non-crystalline SiO2 with 4.1 surface OH groups per square nanometer, reaction Mo(cht)(CO)3 → Mo(cht)(CO)2* + CO (Mo(cht)(CO)3 = tricarbonyl(cycloheptatriene)molybdenum) at a full inhibitor layer of trimethoxy(propyl)silane (bound by Si(nPr)(OMe)3 + H* → SiC5H13O2* + CH4O; 2.8 per nm²), less one molecule per cell,, 1.45 nm² supercell, gas pressure 10 Pa | transition-state theory on r2SCAN+rVV10 (remark: not checked against measurements; from a constrained structure, not a true saddle; one patch of a glass that a learned potential made; the slab has a lower form; with estimated vibrations) | activation energy of the reaction from the adsorbed state, from the local Arrhenius slope at 250 °C: 1.45 eV | log10 of the first-order pre-exponential factor for reaction of the adsorbed species in s⁻¹ at 250 °C: 12.8 | decadic logarithm of the rate coefficient in s⁻¹ for reaction out of the adsorbed state at 250 °C: -1.1 | log kb (base 10, backward reaction, s⁻¹) at 250 °C: 10.5 | base-10 logarithm of the reactive sticking coefficient, 250 °C: -11.1
non-crystalline Al2O3 with 7.2 surface OH groups per square nanometer, reaction [C5H7O2]* + Ru(tmm)(CO)3 → [C5H7O2]Ru(tmm)(CO)2* + CO (Ru(tmm)(CO)3 = tricarbonyl(trimethylenemethane)ruthenium) at a full inhibitor layer of acetylacetone (enol) (bound by Hacac + OH* → C5H7O2* + H2O; 3.6 per nm²), less one molecule per cell,, 1.11 nm² supercell, gas pressure 10 Pa | transition-state theory on HSE06-D3(BJ)//r2SCAN+rVV10 (remark: not checked against measurements; an unconfirmed saddle; one patch of a glass that a learned potential made; the slab has a lower form; with estimated vibrations) | activation energy of the reaction from the adsorbed state, from the local Arrhenius slope at 250 °C: 1.86 eV | decadic logarithm of the rate coefficient in s⁻¹ for reaction out of the adsorbed state at 250 °C: -6.0 | log kb (base 10, backward reaction, s⁻¹) at 250 °C: 5.2 | base-10 logarithm of the reactive sticking coefficient, 250 °C: -20.1
amorphous Si3N4 surface with 4.3 NH2 nm⁻² and 4.3 NH nm⁻², reaction Ru(dmbd)(CO)3 → RuC9H10O3(NH2)* (in which the surface's Si-N bond parts, with what it took from the surface in brackets; Ru(dmbd)(CO)3 = tricarbonyl(2,3-dimethylbutadiene)ruthenium) at a full inhibitor layer of acetic acid (bound by AcOH + NH2* → C2H3O2* + NH3; 4.3 per nm²), 1.16 nm² supercell, gas pressure 10 Pa | transition-state theory on r2SCAN+rVV10 (remark: not checked against measurements; its edge-sharing tetrahedra may be unusually reactive; one patch of a glass that a learned potential made; the slab has a lower form; with estimated vibrations) | activation energy of the reaction from the adsorbed state, from the local Arrhenius slope at 250 °C: 1.67 eV | log10 of the first-order pre-exponential factor for reaction of the adsorbed species in s⁻¹ at 250 °C: 11.0 | decadic logarithm of the rate coefficient in s⁻¹ for reaction out of the adsorbed state at 250 °C: -5.0 | log kb (base 10, backward reaction, s⁻¹) at 250 °C: -2.5 | base-10 logarithm of the reactive sticking coefficient, 250 °C: -17.5